Computed values

Compound; Case; Method; Remark; Result
PH adsorbed on the Co(0001) surface; -; optB88-vdW//rev-vdW-DF2; the same calculation in rev-vdW-DF2 missed its lab check; formation energy (against PH3(g) and H2(g)) -1.42 eV
amorphous sp²-bonded BN; reaction B-N + NH3 → B-NH2 + H-N of one molecule with one B-N bond, mean over 3 typical bonds; r2SCAN+rVV10; "barely checked against measurements; the glass is a bond-switching model; probably about 0.2 eV too low, to judge by coupled cluster on molecules; at some sites the attacked bond doesn't fully break; at some sites it includes the molecule's move from another atom, where it may react more easily; at some sites the molecule is no longer intact at the start"; activation barrier (from the molecule's lowest state beside the bond) 1.94 eV